Simulation summary

* thermal ALD of ScSi on Sc/Si-terminated ScSi(010) (axes c < a < b) from ScCp3, then Si3H8, doses: 10 Pa for 2 s then 100 Pa for 10 s, with 5 s purges: a mean-field microkinetic model on RPBE//rev-vdW-DF2 (worse than guessing on published processes) (remark: this model missed its lab check; the model has no silicide that is richer in Si; the precursor already loosens a ligand as it lands; the model has no sink for the precursor's carbon, so any that stays limits growth; no growth of ScSi, with solid C favoured; that may be false, as this functional puts deposition too far uphill) net Sc deposition per ALD cycle at 400 °C 0.00 atoms/nm²
* hydrolytic cleavage of the silicon–carbon bond in Si(OH)3-CH2Si(OH)3 (a molecular model for SiC or SiCO) by H3O⁺ in aqueous acid, microsolvated by 3 additional H2O, c(etchant) = 1 mol/L, dissociative path: ωB97M-V/SMD//B3LYP-D4 (remark: this method missed its lab check; probably too high, as the hydronium must stay beside the bond) gas-phase electronic contribution to ΔG‡ at 25 °C 93.4 kJ/mol, solvation part of ΔG_act (continuum model, T = 25 °C) 4.7 kJ/mol, ZPE correction to the activation free energy at 25 °C 4.4 kJ/mol, thermal enthalpy contribution to ΔG‡ at 25 °C -5.1 kJ/mol, ΔG‡ − ΔH‡ at 25 °C (entropic term, −TΔS‡) 66.8 kJ/mol
* gaseous OsOCl4, name: tetrachlorooxoosmium: binary-encounter-Bethe (BEB) theory on Hartree-Fock orbitals with an ωB97M-V threshold (remark: not checked against measurements) total EI cross section (12 eV) 0.144 Å²
* Re-substituted 2H-MoTe2 (P63/mmc, 3.12% of Mo replaced, N_Re = 4.1×10²⁰ cm⁻³), 3D bulk layered phase, charge-neutral ordered dopants, undoped r2SCAN+rVV10 cell, mm2 dopant site, no spin-orbit: LAK on r2SCAN+rVV10 geometries (remark: not checked against measurements; another form is close in energy, and other methods may prefer it) ΔEV on doping (host-core aligned) -0.009 eV, unfolded spectral weight of the valence band maximum 87 %, Re character of the VBM 3.1 %, VB edge exchange splitting (minority spin minus majority spin) 0.047 eV, host-core-aligned shift of the conduction band minimum (CBM) with doping -0.012 eV, unfolded spectral weight of the conduction band minimum 90 %